Computed values

At the r²SCAN+rVV10 level, neutral $\mathrm{Sn_{i}}$ in GeO$_2$Sn [P4/nmm] (simulation box of 32 atoms) shows a computed gap between filled and empty levels of 0.000 eV. According to vdW-DF-cx, the GaNi$_2$Y$_2$(100) surface [Immm] (slab thickness = 6.2 Å) (remark: doubtful: it includes the strain energy of another functional's geometry) has a surface energy of 1.80 J/m². According to DFT (PBEsol), $\mathrm{Sb_{Bi}}$ in A15 BiNb$_3$ (1 in every 8 substituted) has a substitution energy of -1.21 eV. According to HISS, a sheet of HfZrS2Te2 has a computed widest gap near the Fermi level of 0.454 eV and a computed gap between filled and empty levels of 0.454 eV. According to DFT (PBEsol), the AsFeMn(10-10) surface [P-62m] (slab thickness = 10.7 Å) has a surface energy of 1.89 J/m². At the DFT (r2SCAN) level, Ge$_2$La$_3$PdSn$_3$ [P31m] shows a density of states within about 0.4 eV of the Fermi level of 0.574 states/eV per atom. At the DFT (PBEsol) level, the BiSbSc$_2$(100) surface [Pbcm] (slab thickness = 8.3 Å) shows a work function of 4.38 eV. At the DFT (PBEsol) level, BaGa4Al3 [P4/mmm] shows a density of states within about 0.4 eV of the Fermi level of 0.298 states/eV per atom, a shear modulus (Hill average) of 35.68 GPa, a Young's modulus (Hill average) of 88.93 GPa, an elastic constant C11 of 95.96 GPa, an elastic constant C12 of 42.61 GPa and an elastic constant C13 of 30.46 GPa. At the hybrid DFT (HSE06) level, the LuNaO$_2$(11-20) surface [R-3m] (slab thickness = 9.9 Å) shows a computed smallest direct gap of 3.683 eV. According to PBEsol+DMFT, Cd substituting for Co in CsCl-type CoSi [Pm-3m] (1 in 16) has a largest lasting moment of a d shell in the paramagnet of 0.266 μB and a largest instantaneous moment of a d shell of 1.327 μB. At the DFT (PBEsol) level, the Cs$_3$O$_2$S$_2$V(100) surface [Imm2] (slab thickness = 16.3 Å) shows a computed smallest direct gap of 2.208 eV. According to hybrid DFT (HSE06), I substituting for S (site 3 of 3) in Cu2SiS3 [Fdd2] (1 in 12) has a computed widest gap near the Fermi level of 0.937 eV, a computed gap between filled and empty levels of 0.937 eV, a net spin moment of the cell of 1 μB and a largest spin moment on one atom of 0.171 μB. When undoped Cu2SiS3 (phase not stated) is measured, the band gap is 2.56 eV.